formula & space group & case & method & remark & m$_{h}$* (harmonic average over directions) [m₀] \\
\hline
AgHgSI & Pmma & +1.6% isotropic strain within the (001) plane & r2SCAN & doubtful & 1.292 \\
hexagonal LiO & P63/mmc & - & r2SCAN & - & 3.133 \\
C$_{5}$H$_{8}$F$_{4}$N$_{2}$O & C2/c & - & TASK & doubtful & 8.652 \\
BaSrGe$_{4}$O$_{6}$ & Amm2 & - & TASK & - & 0.577 \\
Na$_{3}$LiSe$_{4}$ & Amm2 & - & PBEsol & doubtful & 1.984 \\
C$_{54}$H$_{58}$Sn$_{2}$ & P$\bar{1}$ & - & LDA & doubtful & 1.832 \\
Bi$_{2}$SSe$_{2}$ & C2/m & under 0.5 GPa & r²SCAN+D3(BJ) & - & 0.708 \\
indium pyrosilicate & C2/m & -1.5% isotropic strain within the (010) plane & AK13 & doubtful & 3.026 \\